Computed values

According to HSE06, the sulfur–oxygen complex (SC–OC) in cubic diamond (C) (charge +1, spin 1/2, about Cs symmetry, nucleus: C with 4 C at 1.53 to 1.55 Å, 2.34 Å from the atom with the most spin) has a smallest-magnitude principal value of the ¹³C hyperfine tensor of 18.0 MHz, an A(¹³C) principal value (second largest in magnitude) of 18.6 MHz, a ¹³C hyperfine principal value Azz (largest in magnitude) of 25.9 MHz and a core-polarization contribution to the ¹³C isotropic hyperfine coupling constant of -1.86 MHz.

According to HSE06, the germanium–beryllium complex (GeSi–BeSi) in 4H-SiC (4H polytype, charge -1, spin 1/2, on the hexagonal site of Si and the hexagonal site of Si, about C1 symmetry, nucleus: C with 3 Si at 1.85 to 1.86 Å, with the most spin) has a smallest-magnitude principal value of the ¹³C hyperfine tensor of 23.0 MHz, an A(¹³C) principal value (second largest in magnitude) of 23.0 MHz, a ¹³C hyperfine principal value Azz (largest in magnitude) of 175 MHz and a core-polarization contribution to the ¹³C isotropic hyperfine coupling constant of -57.9 MHz.